Computed values

Q: What does r2SCAN give for gold phosphide (AuP2) [Cmmm]?
A: The ω_p is 6.20 eV, the root-mean-square Fermi velocity is 8.62 ×10⁵ m/s, the product of resistivity and mean free path is 11.8 ×10⁻¹⁶ Ω m², the ω_p,min is 4.20 eV, the maximum plasma frequency is 7.51 eV and the ρλ along the most favorable axis is 8.50 ×10⁻¹⁶ Ω m².

Q: What does r2SCAN give for Cu3SbF12 [Im-3m]?
A: The modulus of rigidity is 34.6 GPa, the elastic modulus (E) is 92.3 GPa, the Poisson coefficient is 0.33, the calculated density is 3.86 g/cm^3, the bulk modulus is 92.1 GPa and the universal elastic anisotropy index is 2.2.

Q: What does r2SCAN give for barium nitride (BaN4) [P-1]?
A: The heat of formation is -0.39 eV atom⁻¹.

Q: What does r²SCAN+U give for WPO4F [C2/c]?
A: The bulk elastic modulus is 63 GPa.

Task: estimate the r2SCAN result for NiPt12Ga3 [P4/mmm].
Answer: heat of formation -0.35 eV atom⁻¹

Task: estimate the r2SCAN result for scandium tin arsenide (Sc5Sn2As) [I4/mcm].
Answer: Fermi-level DOS projected onto Sc 3d orbitals (per eV per Sc atom) 1.07, Fermi-level DOS projected onto Sn 5s orbitals (per eV per Sn atom) 0.009, Fermi-level DOS projected onto Sn 5p orbitals (per eV per Sn atom) 0.20, Fermi-level DOS projected onto As 4s orbitals (per eV per As atom) 0.005 and Fermi-level DOS projected onto As 4p orbitals (per eV per As atom) 0.057

Task: estimate the HSE06 result for PbUO4 [Pbcm].
Answer: calculated direct band gap 3.17 eV, calculated E_g (with SOC) 2.77 eV and calculated min. direct gap (incl. SOC) 2.83 eV

Q: What does r²SCAN+rVV10 give for ThSe2I2 [C2/m]?
A: The B/G is 2.02, the longitudinal speed of sound is 2.05 km s⁻¹, the transverse acoustic velocity is 1.12 km s⁻¹, the average sound velocity is 1.25 km s⁻¹, the Debye temperature (Θ_D) is 111 K and the lower limit of lattice thermal conductivity is 0.21 W/(m K).

Q: What does r²SCAN+U give for iron rhodium niobium oxide (FeRhNbO6) [P42nm]?
A: The O 2p electron count per atom (filled states) is 4.9 and the O 2p-band center vs. VBM (occupied states) is -3.75 eV.

Q: What does r2SCAN give for barium indium fluoride (Ba2InF8) [P-1]?
A: The heat of formation is -3.29 eV atom⁻¹.

Task: estimate the r2SCAN result for SrPdPt2Ga4 [R-3m].
Answer: unscreened Drude plasma frequency ħω_p 5.09 eV, lowest unscreened intraband plasma energy over electric-field directions 2.39 eV, energy of the lowest-lying plasmon 13.65 eV, plasmonic figure of merit −ε′/ε″ at 633 nm 0.56, absorptance averaged over the solar spectrum in the opaque limit 36 % and daylight transmittance of a 10 nm film 37 %

Q: What does r2SCAN give for zirconium gallium antimonide (Zr2GaSb3) [P-4m2]?
A: The interband imaginary permittivity ε″ at 3 eV is 22 and the interband imaginary permittivity ε″ at 5 eV is 13.